Computed values

formula, space group, theory, result
CuTi2O5, C2/c, DFT (r2SCAN), electron effective mass along b 4.2 m₀; electron effective mass in a direction tilted 10 degrees from the c axis 6.5 m₀; electron effective mass at 10° from the normal to the bc plane 27 m₀
orthorhombic Ba2ZnBi2, Cmc2_1, r2SCAN+rVV10, electron effective mass along b 0.084 m₀; me*[100] 0.12 m₀; me* along c 0.12 m₀